Computed values

According to PBEsol, ordered Ga$_{0.5}$Al$_{0.5}$N(11-20) surface [No. 160] (4.7 Å slab) has a surface formation energy of 2.27 J/m^2.

According to PET-OMAD-S (machine-learned potential), ZrPtSi(110) surface [No. 216] (10.7 Å slab) has a surface formation energy of 2.08 J/m^2.

According to RPBE, rutile-type SiO$_2$(001) surface (6.7 Å slab) (remark: doubtful: it includes the strain energy of another functional's geometry) has a surface formation energy of 2.58 J/m^2. In experiments on SiO2 (phase not stated), the mean surface energy is 0.307 J/m² (silica).

At the PBEsol level, Hf$_2$GaSi(100) surface [No. 31] (3.7 Å slab) shows a surface formation energy of 2.17 J/m^2.

At the RPBE level, the (100) surface of TaNbTe8 [P422] (19.9 Å film) (remark: doubtful: it includes the strain energy of another functional's geometry) shows a surface formation energy of 0.04 J/m^2.

According to PBEsol, ordered W$_{0.5}$Mo$_{0.5}$Si$_2$(010) surface [No. 65] (3.9 Å slab) has a surface formation energy of 2.64 J/m^2.

According to r2SCAN, ordered Ga$_{0.5}$Al$_{0.5}$P(11-20) surface [No. 156] (5.7 Å slab) has a surface formation energy of 0.94 J/m^2.

At the r2SCAN level, Ce$_2$NiSi$_3$(11-20) surface [No. 187] (8.1 Å slab) (remark: doubtful: it includes the strain energy of another functional's geometry) shows a surface formation energy of 1.46 J/m^2.